First-principles data

crystal; symmetry; system; functional; mean radial shift ⟨Δr⟩ of the defect's first neighbours (negative if inward) [Å]; maximum host-atom displacement [Å]
TaP₂; I4/mmm; V_P⁰, calculated in a cell of 27 atoms; PBE; -0.001; 0.368